Calculated properties

Sr2MnO3Cl in P4/nmm, spins ferromagnetic / rSCAN (remark: doubtful: it includes the strain energy of another functional's geometry) / formation enthalpy: -2.77 eV atom⁻¹